Calculated properties

We ran r2SCAN meta-GGA on HfScIr2 (space group P4_2/mmc, no. 131) (+3.6% uniaxial strain along [100], other dimensions held) and found that its avg. NN distance rNN is 2.833 Å, its shortest Hf–neighbor distance in the first coordination shell is 2.820 Å and its longest Hf bond length in the first coordination shell is 2.848 Å.
When LiCd2AlTe4 (space group I-42m, no. 121) is calculated with DFT-LDA, the calculated Eg^dir is 1.427 eV.
When SrCu2GeO4 (space group P3221) is calculated with r2SCAN meta-GGA, the V/N is 13 Å³ per atom.
When Bi2YS4Cl (space group C2/m, no. 12) is calculated with r2SCAN meta-GGA, the polycrystalline shear wave velocity is 1.998 km s⁻¹ and the elastic Debye temperature θD is 226.6 K.
When VSe (space group P63/mmc) (+1.2% biaxial strain in the (10-10) plane) is calculated with DFT-LDA (remark: not the ground state), the DOS near EF (about ±0.2 eV) is 1.125 states/eV per atom, the avg. Fermi velocity vF is 2.168 10⁵ m/s, the spin polarisation in the vicinity of the Fermi level is 64.26 % and the maximum site-projected spin moment is 2.808 μB.
When V2Pt3S6Se4 (space group P3m1, no. 156) is calculated with rev-vdW-DF2, the V/N is 19 Å³ per atom.
When SiO2 (silicon dioxide) (space group I4_1/amd, no. 141) is calculated with DFT (PBEsol), the E − E(P41212) is 126.5 meV per atom.
When Cs2InCrBr6 (space group Fm-3m) is calculated with DFT (PBEsol) (remark: not the ground state; without LO-TO splitting), the highest-frequency Γ mode without LO–TO splitting is 236 cm^-1.